| Formula | Space group | Case | Method | Result |
|---|---|---|---|---|
| B2 calcium oxide | - | - | PBEsol | hole eff. mass (directional harmonic avg.) 0.701 mₑ |
| MnSnS₃ | No. 11 | ferromagnetic (010) sheets with alternating magnetization | optB88-vdW | magnetic moment per atom 0.0 μ_B/atom |